1. Ti4AlAg3 (space group I4/mmm): PET-OMAD-S (machine-learned potential) shear modulus (Hill average) 35.26 GPa, Young's modulus (Hill average) 96.30 GPa, highest zone-centre vibration of the computed cell 301.9 cm⁻¹, energy of mixing from TiAl and TiAg in the P4/mmm structure 8.574 meV/atom, Poisson's ratio (Hill average) 0.365, longitudinal speed of sound in a polycrystal 4.878 km/s